When a Si atom (bonded to 2 H, and to 2 Si of the surface) of intact adsorbed SiH2 on bare Si(100), with buckled dimers (p(2×2)) (coverage 0.85 per nm²) is calculated with r²SCAN+rVV10, the Si–H bond length is 1.48 angstrom, the distance from Si to the surface Si atom it is bonded to is 2.32 angstrom and the Δz above the uppermost heavy atom of the adsorbate-free surface is 1.6 angstrom.